At the r²SCAN level, PuSe (Pm-3m) shows an electronic DOS in a window of about ±0.4 eV centered on the Fermi energy of 0.792 states/eV per atom, a spin polarization near the Fermi level of 98.12 % and a maximum spin magnetic moment on a single atom of 5.403 Bohr magnetons.

According to r²SCAN, tetragonal Sr2Ir3PtGa4 (P-4m2, no. 115) has an electronic DOS in a window of about ±0.4 eV centered on the Fermi energy of 0.352 states/eV per atom.

At the rVV10 level, B2 ruthenium aluminide shows an electronic DOS in a window of about ±0.4 eV centered on the Fermi energy of 0.763 states/eV per atom.

At the r²SCAN+SOC level, Sb substituting for Sn (8-fold site) in Rh5Sn3 (Cmmm) (1 in 12) shows an electronic DOS in a window of about ±0.4 eV centered on the Fermi energy of 0.478 states/eV per atom.

According to LDA, substitutional strontium in α-titanium (Sr doping level: 5.56%) has an electronic DOS in a window of about ±0.4 eV centered on the Fermi energy of 1.377 states/eV per atom.

At the HSE level, an arsenic substitutional on germanium in hexagonal Ti2Co3Ge (P63/mmc, no. 194) (on 1 of 6 sublattice sites) shows an electronic DOS in a window of about ±0.4 eV centered on the Fermi energy of 0.588 states/eV per atom.

According to GGA-PBEsol, a chlorine substitutional on nitrogen in tetragonal CaRhN (P4/mmm, no. 123) (on 1 of 8 sublattice sites) has an electronic DOS in a window of about ±0.4 eV centered on the Fermi energy of 0.435 states/eV per atom.

At the r²SCAN level, a copper substitutional on nickel (next to 9 Ni and 3 Pd) in trigonal Co4Pd3Ni3 (P3m1, no. 156) (Cu doping level: 11.1%) shows an electronic DOS in a window of about ±0.4 eV centered on the Fermi energy of 0.962 states/eV per atom, a spin polarization near the Fermi level of -67.87 %, a total spin magnetic moment of the cell of 31.92 Bohr magnetons and a maximum spin magnetic moment on a single atom of 2.121 Bohr magnetons.

According to AM05, a selenium substitutional on fluorine (2-fold site) in monoclinic PdAgF4 (C2/c, no. 15) (on 1 of 16 sublattice sites) has an electronic DOS in a window of about ±0.4 eV centered on the Fermi energy of 0.325 states/eV per atom.

According to r²SCAN, neutral antisite silver on the gold sublattice (site 4 of 4) in triclinic PdAu7Ag4 (P-1, no. 2) (24 atoms per supercell) has an electronic DOS in a window of about ±0.4 eV centered on the Fermi energy of 0.259 states/eV per atom.

At the r²SCAN level, hexagonal Sc3Pd2NiSn3 (P-62m, no. 189) shows an electronic DOS in a window of about ±0.4 eV centered on the Fermi energy of 0.347 states/eV per atom.

According to HSEsol, a neutral niobium vacancy in hexagonal Nb2Cr3Si (P63/mmc, no. 194) (36 atoms per supercell) has an electronic DOS in a window of about ±0.4 eV centered on the Fermi energy of 0.460 states/eV per atom.

At the r²SCAN+SOC level, cubic AuAg7 (Fm-3m, no. 225) shows an electronic DOS in a window of about ±0.4 eV centered on the Fermi energy of 0.263 states/eV per atom.

At the MS-PBEl level, trigonal SnSb11 (P3m1, no. 156) shows an electronic DOS in a window of about ±0.4 eV centered on the Fermi energy of 0.270 states/eV per atom.

According to GGA-PBEsol, Ba4Sr5Ir (I4/mmm) has an electronic DOS in a window of about ±0.4 eV centered on the Fermi energy of 1.151 states/eV per atom.

At the HSE level, an iron substitutional on iridium (next to 10 Ir and 2 Mn) in tetragonal MnIr8 (I4/mmm, no. 139) (on 1 of 24 sublattice sites) shows an electronic DOS in a window of about ±0.4 eV centered on the Fermi energy of 0.575 states/eV per atom, a spin polarization near the Fermi level of 12.77 % and a maximum spin magnetic moment on a single atom of 3.827 Bohr magnetons.

According to r²SCAN, tetragonal CaLa4Te5 (I4/m, no. 87) has an electronic DOS in a window of about ±0.4 eV centered on the Fermi energy of 0.596 states/eV per atom.

At the HSE12s level, orthorhombic RuCoNiCu2Al5 (Amm2, no. 38) shows an electronic DOS in a window of about ±0.4 eV centered on the Fermi energy of 0.223 states/eV per atom, a spin polarization near the Fermi level of -0.40 %, a maximum spin magnetic moment on a single atom of 1.739 Bohr magnetons and an energy of mixing ΔE_mix (reference states: RuNi2Cu2Al5 and RuCo2Cu2Al5, both in space group Amm2) of 3.149 meV per atom.

According to r²SCAN, a hydrogen substitutional on oxygen (site 2 of 3) in tetragonal Ti8CO4 (P-4m2, no. 115) (on 1 of 8 sublattice sites) (remark: doubtful: the average over energy may be far from the value at the Fermi level itself, and can even change the other way) has an electronic DOS in a window of about ±0.4 eV centered on the Fermi energy of 0.642 states/eV per atom.

According to r²SCAN+D3(BJ)-ATM, tetragonal Sc3Pd12Al (P4/mmm, no. 123) has an electronic DOS in a window of about ±0.4 eV centered on the Fermi energy of 0.637 states/eV per atom.

At the r²SCAN+D3(BJ) level, neutral interstitial oxygen in rhombohedral TiTa5C3 (R3, no. 146) (36 atoms per supercell) shows an electronic DOS in a window of about ±0.4 eV centered on the Fermi energy of 0.344 states/eV per atom.

According to r²SCAN, Mg3RhAg2 (P-3m1) has an electronic DOS in a window of about ±0.4 eV centered on the Fermi energy of 0.307 states/eV per atom.

At the r²SCAN level, an arsenic substitutional on selenium in tetragonal palladium(II) selenide (PdSe) (P42/mmc, no. 131) (As doping level: 2.78%) shows an electronic DOS in a window of about ±0.4 eV centered on the Fermi energy of 0.403 states/eV per atom.

At the r²SCAN level, Co substituting for Cu in AuCuSi (F-43m) (1 in 8) shows an electronic DOS in a window of about ±0.4 eV centered on the Fermi energy of 0.381 states/eV per atom.

At the HSE12 level, triclinic Ni5Sb2 (P-1, no. 2) shows an electronic DOS in a window of about ±0.4 eV centered on the Fermi energy of 0.376 states/eV per atom.

At the r²SCAN level, orthorhombic YAuSi (Pnma, no. 62) shows an electronic DOS in a window of about ±0.4 eV centered on the Fermi energy of 0.338 states/eV per atom.

At the r²SCAN level, Fe13Ir3 (P4/mmm) shows an electronic DOS in a window of about ±0.4 eV centered on the Fermi energy of 0.550 states/eV per atom, a spin polarization near the Fermi level of -34.53 % and a maximum spin magnetic moment on a single atom of 2.992 Bohr magnetons.

According to SG4, orthorhombic Ba2TaAs3 (Cmcm, no. 63) has an electronic DOS in a window of about ±0.4 eV centered on the Fermi energy of 0.259 states/eV per atom.

According to HSE, a sodium substitutional on magnesium in rhombohedral Mg2Sc3MnS8 (R-3m, no. 166) (on 1 of 4 sublattice sites) has an electronic DOS in a window of about ±0.4 eV centered on the Fermi energy of 0.081 states/eV per atom, a spin polarization near the Fermi level of 98.66 %, a total spin magnetic moment of the cell of 7 Bohr magnetons and a maximum spin magnetic moment on a single atom of 4.160 Bohr magnetons.

At the r²SCAN+SOC level, SrRu2P2 (I4/mmm) shows an electronic DOS in a window of about ±0.4 eV centered on the Fermi energy of 0.326 states/eV per atom.

At the r²SCAN+SOC level, a neutral nitrogen vacancy (site 3 of 3) in trigonal In4N3P (P3m1, no. 156) (32 atoms per supercell) shows an electronic DOS in a window of about ±0.4 eV centered on the Fermi energy of 0.137 states/eV per atom.

At the optB86b-vdW level, a neutral titanium vacancy in cubic Ti6Ir7Al16 (Fm-3m, no. 225) (29 atoms per supercell) shows an electronic DOS in a window of about ±0.4 eV centered on the Fermi energy of 0.591 states/eV per atom.